First-principles data

## ordered In0.5Al0.5P0.5As0.5 (Pmm2, No. 25)
r²SCAN results
lattice constant a: 4.070 Å
lattice constant b: 4.097 Å
lattice constant c: 5.793 Å
density: 4.258 g/cm³
mean distance to the nearest neighbour: 2.455 Å